Q: What does r2SCAN on HSE06 geometries give for N on O's site next to Sc on Hf's site in monoclinic HfO2 (space group P21/c) (charge +1, spin 1/2, on the O site with 3 Hf at a mean 2.08 Å, about C1 symmetry, nucleus: Hf with 7 O at 2.07 to 2.26 Å, 3.1 Å from the atom with the most spin)?
A: The net spin on the atom (in its Voronoi cell) is 0.007 electrons.